crystal & case & theory & remark & quadrupole coupling eQVzz/h of ¹⁷O [MHz] & net spin on the atom (in its Voronoi cell) [electrons] \\
\hline
low quartz (silicon dioxide) & aluminum–carbon defect pair (Al_Si–C_Si), charge +1, spin 1, about C1 symmetry, nucleus: O with 1 Si at 1.60 Å and 1 Al at 1.68 Å, 5.17 Å from the atom with the most spin & r²SCAN on HSE06 geometries & - & -3.06 & 0.116 \\
m-hafnium dioxide & tin–hydrogen defect pair (Sn_Hf–Hᵢ), charge 0, spin 1/2, about C1 symmetry, nucleus: O with 2 Hf at 2.02 to 2.10 Å and 1 Sn at 2.05 Å, 2.05 Å from the atom with the most spin & r²SCAN on HSE06 geometries & this charge is never the stable one & -2.11 & 0.068 \\